{"formula": "Ra₂BiFeO₆", "sg": "Fm3̄m", "xc": "r2SCAN+U shifted to the HSE06 gap", "direct contribution to the absorption coefficient at 589 nm [per μm]": 7.7, "ideal PCE at 0.5 μm absorber thickness (direct transitions only) [%]": 15.3}
{"formula": "pyrochlore Gd₂Mn₂O₇", "xc": "r2SCAN+U shifted to the HSE06 gap", "direct contribution to the absorption coefficient at 589 nm [per μm]": 0.00, "ideal PCE at 0.5 μm absorber thickness (direct transitions only) [%]": 9.3}
{"formula": "Cs₃NbPo₄", "sg": "I4̄3m", "xc": "r2SCAN shifted to the HSE06 gap with spin–orbit coupling", "direct contribution to the absorption coefficient at 589 nm [per μm]": 20, "ideal PCE at 0.5 μm absorber thickness (direct transitions only) [%]": 32.5}
{"formula": "fischesserite (Ag₃AuSe₂)", "xc": "r2SCAN shifted to the HSE06 gap", "direct contribution to the absorption coefficient at 589 nm [per μm]": 22, "ideal PCE at 0.5 μm absorber thickness (direct transitions only) [%]": 26.6}
{"formula": "Rb₂WBr₆", "sg": "C2/m", "xc": "r2SCAN+U+rVV10 shifted to the HSE06 gap", "direct contribution to the absorption coefficient at 589 nm [per μm]": 7.3, "ideal PCE at 0.5 μm absorber thickness (direct transitions only) [%]": 19.0}
{"formula": "Ca₆Pb₂NCl", "sg": "Fm3̄m", "xc": "r2SCAN+rVV10 shifted to the HSE06 gap", "direct contribution to the absorption coefficient at 589 nm [per μm]": 39, "ideal PCE at 0.5 μm absorber thickness (direct transitions only) [%]": 14.3}
{"formula": "Cd3BeTe4", "sg": "P-43m", "xc": "r2SCAN+rVV10 shifted to the HSE06 gap", "direct contribution to the absorption coefficient at 589 nm [per μm]": 0.54, "ideal PCE at 0.5 μm absorber thickness (direct transitions only) [%]": 19.4}
{"formula": "CdSe", "sg": "Pm3̄n", "xc": "r2SCAN+rVV10 shifted to the HSE06 gap", "direct contribution to the absorption coefficient at 589 nm [per μm]": 5.2, "ideal PCE at 0.5 μm absorber thickness (direct transitions only) [%]": 28.4}
{"formula": "LiZnSb", "sg": "F-43m", "xc": "r2SCAN shifted to the HSE06 gap", "direct contribution to the absorption coefficient at 589 nm [per μm]": 7.9, "ideal PCE at 0.5 μm absorber thickness (direct transitions only) [%]": 24.8}
{"formula": "Cs₂SnGeI₆", "sg": "Fm3̄m", "xc": "r2SCAN+rVV10 shifted to the HSE06 gap", "direct contribution to the absorption coefficient at 589 nm [per μm]": 29, "ideal PCE at 0.5 μm absorber thickness (direct transitions only) [%]": 18.0}
{"formula": "Rb₂NaRuF₆", "sg": "Fm3̄m", "xc": "r2SCAN shifted to the HSE06 gap", "direct contribution to the absorption coefficient at 589 nm [per μm]": 0.00, "ideal PCE at 0.5 μm absorber thickness (direct transitions only) [%]": 0.2}
{"formula": "LiVRhGa", "sg": "F4̄3m", "xc": "r2SCAN shifted to the HSE06 gap", "direct contribution to the absorption coefficient at 589 nm [per μm]": 110, "ideal PCE at 0.5 μm absorber thickness (direct transitions only) [%]": 30.7}
{"formula": "NaLi₂Sb", "sg": "Fm3̄m", "xc": "r2SCAN shifted to the HSE06 gap", "direct contribution to the absorption coefficient at 589 nm [per μm]": 0.00, "ideal PCE at 0.5 μm absorber thickness (direct transitions only) [%]": 5.5}
{"formula": "half-Heusler ScNiBi", "sg": "F-43m", "xc": "r2SCAN shifted to the HSE06 gap with spin–orbit coupling", "direct contribution to the absorption coefficient at 589 nm [per μm]": 44, "ideal PCE at 0.5 μm absorber thickness (direct transitions only) [%]": 0.9}
{"formula": "TaSBr", "sg": "F4̄3m", "xc": "r2SCAN shifted to the HSE06 gap", "direct contribution to the absorption coefficient at 589 nm [per μm]": 7.9, "ideal PCE at 0.5 μm absorber thickness (direct transitions only) [%]": 17.8}
{"formula": "Rb₂LiCuCl₆", "sg": "Fm3̄m", "xc": "r2SCAN shifted to the HSE06 gap", "direct contribution to the absorption coefficient at 589 nm [per μm]": 56, "ideal PCE at 0.5 μm absorber thickness (direct transitions only) [%]": 24.7}